DFT results

r2SCAN+U gives CaGa2O4 in Fd-3m a computed least direct gap of 3.59 eV.
HSE06 gives cubic KAg3S2 in Fd-3m a computed least direct gap of 2.37 eV.
Experiment gives Zr3N4 (cubic Th3P4 type, I-43d) a band gap of 1.6 eV (direct; spectroscopy combined with theory, soft X-ray spectroscopy). r2SCAN+rVV10 predicts that Zr3N4 in Pnma (no spin) has a computed least direct gap of 0.14 eV.
HSE06 predicts that orthorhombic KTeF5 in Pbcm has a computed least direct gap of 7.02 eV and a computed band gap with spin-orbit coupling of 6.79 eV.
Experimentally, GaAs (F-43m) has a band gap of 1.43 eV (zincblende). HSE06 predicts that zinc-blende GaAs in F-43m has a computed least direct gap of 1.45 eV.
HSE06 predicts that MgAgAs-type TiPtGe has a computed least direct gap of 2.55 eV.
HSE06 predicts that cubic Ca6HfO8 in Fm-3m has a computed least direct gap of 5.85 eV, a density of 4.19 g/cm³ and an energy above competing phases of 3 meV/atom.
HSE06 gives rhombohedral MgHfF6 in R-3 a computed least direct gap of 9.91 eV.
r2SCAN+rVV10 predicts that tetragonal NaAlTe2 in I4/mcm has a computed least direct gap of 1.73 eV.
HSE06 predicts that tetragonal Cu3Ga3SiSe8 in P-4 has a computed least direct gap of 1.98 eV and a computed band gap with spin-orbit coupling of 1.90 eV.
Experiment gives SrBi4Ti4O15 (orthorhombic, four-layer bismuth layer structure, Cmc21) a density of 7.4456 g/cm³ (ceramic, X-ray density, X-ray diffraction). HSE06 predicts that orthorhombic SrBi4Ti4O15 in Cmcm has a computed least direct gap of 3.77 eV, a computed band gap with spin-orbit coupling of 3.44 eV, a density of 7.51 g/cm³ and an energy above competing phases of 31 meV/atom.
HSEsol gives hexagonal In2AlN3 in P63mc a computed least direct gap of 1.60 eV and a density of 6.14 g/cm³.